First-principles data

Formula & Space group & Functional & Result & experiment \\
\hline
Rb$_{2}$CaH$_{4}$ & #139 & r²SCAN & m*$_{DOS}$ (electrons) 3.1 mₑ; 300 K effective density of conduction-band states N$_{C}$ 1.4e+20 per cm³; energy of the next conduction band above the lowest one 1.07 eV; hole eff. mass 2.2 mₑ; density of states effective mass of holes 7.8 mₑ; N$_{v}$ at 300 K 5.5e+20 per cm³ & - \\
Cs$_{3}$TlW$_{2}$S$_{8}$ & #164 & r²SCAN+rVV10 & m*$_{DOS}$ (electrons) 3.0 mₑ; 300 K effective density of conduction-band states N$_{C}$ 1.3e+20 per cm³; energy of the next conduction band above the lowest one 0.01 eV; hole eff. mass 1.8 mₑ; density of states effective mass of holes 3.5 mₑ; N$_{v}$ at 300 K 1.7e+20 per cm³ & - \\
CsIrZnH6 & P312 & r²SCAN & m*$_{DOS}$ (electrons) 3.4 mₑ; 300 K effective density of conduction-band states N$_{C}$ 1.6e+20 per cm³; energy of the next conduction band above the lowest one 1.60 eV; hole eff. mass 1.5 mₑ; density of states effective mass of holes 2.1 mₑ; N$_{v}$ at 300 K 7.7e+19 per cm³ & - \\
TmHIBr & #160 & r²SCAN+rVV10 & m*$_{DOS}$ (electrons) 3.8 mₑ; 300 K effective density of conduction-band states N$_{C}$ 1.9e+20 per cm³; energy of the next conduction band above the lowest one 0.51 eV; hole eff. mass 0.99 mₑ; density of states effective mass of holes 2.2 mₑ; N$_{v}$ at 300 K 8.3e+19 per cm³ & - \\
Cr$_{3}$Am(BO$_{3}$)$_{4}$ & #5 & r²SCAN+U & m*$_{DOS}$ (electrons) 15 mₑ; 300 K effective density of conduction-band states N$_{C}$ 1.5e+21 per cm³; energy distance to the next-lowest conduction band with the same spin orientation 1.82 eV; separation between the spin-up and spin-down conduction band minima 2.52 eV; hole eff. mass 13 mₑ; density of states effective mass of holes 5.6 mₑ & - \\
RbOsCl$_{6}$ & #166 & r²SCAN+rVV10 & m*$_{DOS}$ (electrons) 15 mₑ; 300 K effective density of conduction-band states N$_{C}$ 1.5e+21 per cm³; energy distance to the next-lowest conduction band with the same spin orientation 0.04 eV; hole eff. mass 8.2 mₑ; density of states effective mass of holes 13 mₑ; N$_{v}$ at 300 K 1.1e+21 per cm³ & - \\
hexagonal perovskite RbMgH3 & P63/mmc & r²SCAN & m*$_{DOS}$ (electrons) 0.40 mₑ; 300 K effective density of conduction-band states N$_{C}$ 6.4e+18 per cm³; energy of the next conduction band above the lowest one 0.51 eV; hole eff. mass 0.96 mₑ; density of states effective mass of holes 2.2 mₑ; N$_{v}$ at 300 K 8e+19 per cm³ & - \\
C$_{13}$H$_{11}$CuNO$_{4}$ & #9 & r²SCAN+rVV10 & m*$_{DOS}$ (electrons) 17 mₑ; 300 K effective density of conduction-band states N$_{C}$ 1.7e+21 per cm³; energy distance to the next-lowest conduction band with the same spin orientation 0.00 eV; separation between the spin-up and spin-down conduction band minima 0.39 eV; hole eff. mass 42 mₑ; density of states effective mass of holes 11 mₑ & - \\
Bi$_{4}$O$_{4}$Se$_{3}$ & #38 & r²SCAN & m*$_{DOS}$ (electrons) 0.92 mₑ; 300 K effective density of conduction-band states N$_{C}$ 2.2e+19 per cm³; energy of the next conduction band above the lowest one 0.95 eV; hole eff. mass 0.54 mₑ; density of states effective mass of holes 1.3 mₑ; N$_{v}$ at 300 K 3.9e+19 per cm³ & - \\
AgMo2SbO8 & I-4 & r²SCAN & m*$_{DOS}$ (electrons) 5.9 mₑ; 300 K effective density of conduction-band states N$_{C}$ 3.6e+20 per cm³; energy of the next conduction band above the lowest one 0.56 eV; hole eff. mass 2.6 mₑ; density of states effective mass of holes 5.6 mₑ; N$_{v}$ at 300 K 3.3e+20 per cm³ & - \\
Cs$_{3}$Mn$_{2}$H$_{9}$ & #194 & r²SCAN & m*$_{DOS}$ (electrons) 3.9 mₑ; 300 K effective density of conduction-band states N$_{C}$ 1.9e+20 per cm³; energy distance to the next-lowest conduction band with the same spin orientation 0.00 eV; hole eff. mass 18 mₑ; density of states effective mass of holes 10 mₑ; N$_{v}$ at 300 K 8.3e+20 per cm³ & - \\
Cs$_{2}$AgHgCl$_{6}$ & #139 & r²SCAN+rVV10 & m*$_{DOS}$ (electrons) 2.9 mₑ; 300 K effective density of conduction-band states N$_{C}$ 1.2e+20 per cm³; energy distance to the next-lowest conduction band with the same spin orientation 2.05 eV; hole eff. mass 0.88 mₑ; density of states effective mass of holes 2.3 mₑ; N$_{v}$ at 300 K 8.8e+19 per cm³ & - \\
Cs$_{2}$PuBr$_{5}$Cl & #107 & r²SCAN+rVV10 & m*$_{DOS}$ (electrons) 16 mₑ; 300 K effective density of conduction-band states N$_{C}$ 1.6e+21 per cm³; energy distance to the next-lowest conduction band with the same spin orientation 0.00 eV; hole eff. mass 3.9 mₑ; density of states effective mass of holes 3.8 mₑ; N$_{v}$ at 300 K 1.9e+20 per cm³ & - \\
CsPd$_{2}$F$_{5}$ & #74 & r²SCAN & m*$_{DOS}$ (electrons) 11 mₑ; 300 K effective density of conduction-band states N$_{C}$ 9.8e+20 per cm³; energy distance to the next-lowest conduction band with the same spin orientation 0.00 eV; hole eff. mass 1.4 mₑ; density of states effective mass of holes 3.9 mₑ; N$_{v}$ at 300 K 1.9e+20 per cm³ & - \\
Na$_{2}$Eu(CO$_{3}$)F$_{3}$ & #61 & r²SCAN & m*$_{DOS}$ (electrons) 34 mₑ; 300 K effective density of conduction-band states N$_{C}$ 5e+21 per cm³; energy distance to the next-lowest conduction band with the same spin orientation 0.00 eV; separation between the spin-up and spin-down conduction band minima 3.87 eV; density of states effective mass of holes 18 mₑ; N$_{v}$ at 300 K 2e+21 per cm³ & - \\
rhombohedral Sb2Te3 & R-3m & r²SCAN+rVV10 & m*$_{DOS}$ (electrons) 0.53 mₑ; 300 K effective density of conduction-band states N$_{C}$ 9.7e+18 per cm³; energy of the next conduction band above the lowest one 0.06 eV; hole eff. mass 0.12 mₑ; density of states effective mass of holes 0.11 mₑ; N$_{v}$ at 300 K 8.8e+17 per cm³ & hole mass = 0.34 m_e (lower valence band, pocket principal axis m2) \\
BaRuSbO$_{6}$ & #149 & r²SCAN & m*$_{DOS}$ (electrons) 3.6 mₑ; 300 K effective density of conduction-band states N$_{C}$ 1.7e+20 per cm³; energy distance to the next-lowest conduction band with the same spin orientation 0.39 eV; hole eff. mass 9.2 mₑ; density of states effective mass of holes 7.3 mₑ; N$_{v}$ at 300 K 5e+20 per cm³ & - \\
Cs$_{2}$HgCl$_{4}$ & #62 & r²SCAN+rVV10 & m*$_{DOS}$ (electrons) 0.67 mₑ; 300 K effective density of conduction-band states N$_{C}$ 1.4e+19 per cm³; energy of the next conduction band above the lowest one 0.24 eV; hole eff. mass 1.8 mₑ; density of states effective mass of holes 4.3 mₑ; N$_{v}$ at 300 K 2.2e+20 per cm³ & - \\
Na$_{3}$Sc$_{2}$NpSe$_{6}$ & #12 & r²SCAN & m*$_{DOS}$ (electrons) 1.3 mₑ; 300 K effective density of conduction-band states N$_{C}$ 3.6e+19 per cm³; energy distance to the next-lowest conduction band with the same spin orientation 0.01 eV; hole eff. mass 6.5 mₑ; density of states effective mass of holes 4.3 mₑ; N$_{v}$ at 300 K 2.3e+20 per cm³ & - \\
C$_{20}$H$_{38}$N$_{2}$O$_{8}$ & #2 & r²SCAN+rVV10 & m*$_{DOS}$ (electrons) 5.8 mₑ; 300 K effective density of conduction-band states N$_{C}$ 3.5e+20 per cm³; energy of the next conduction band above the lowest one 0.00 eV; hole eff. mass 7.6 mₑ; density of states effective mass of holes 7.5 mₑ; N$_{v}$ at 300 K 5.2e+20 per cm³ & - \\
C$_{22}$H$_{30}$N$_{12}$NiO$_{8}$ & #2 & r²SCAN+rVV10 & m*$_{DOS}$ (electrons) 4.0 mₑ; 300 K effective density of conduction-band states N$_{C}$ 2e+20 per cm³; energy distance to the next-lowest conduction band with the same spin orientation 0.13 eV; separation between the spin-up and spin-down conduction band minima 0.02 eV; density of states effective mass of holes 12 mₑ; N$_{v}$ at 300 K 1e+21 per cm³ & - \\
Rb$_{2}$CdBr$_{3}$Cl & #71 & r²SCAN+rVV10 & m*$_{DOS}$ (electrons) 0.47 mₑ; 300 K effective density of conduction-band states N$_{C}$ 8.1e+18 per cm³; energy of the next conduction band above the lowest one 2.11 eV; hole eff. mass 2.4 mₑ; density of states effective mass of holes 8.8 mₑ; N$_{v}$ at 300 K 6.6e+20 per cm³ & - \\
Na2InUBr8 & P2/m & r²SCAN+U & m*$_{DOS}$ (electrons) 0.44 mₑ; 300 K effective density of conduction-band states N$_{C}$ 7.4e+18 per cm³; energy distance to the next-lowest conduction band with the same spin orientation 1.93 eV; separation between the spin-up and spin-down conduction band minima 0.10 eV; density of states effective mass of holes 20 mₑ; N$_{v}$ at 300 K 2.3e+21 per cm³ & - \\
AgCd$_{2}$AlS$_{4}$ & #121 & r²SCAN & m*$_{DOS}$ (electrons) 0.21 mₑ; 300 K effective density of conduction-band states N$_{C}$ 2.4e+18 per cm³; energy of the next conduction band above the lowest one 1.66 eV; hole eff. mass 2.2 mₑ; density of states effective mass of holes 5.4 mₑ; N$_{v}$ at 300 K 3.2e+20 per cm³ & - \\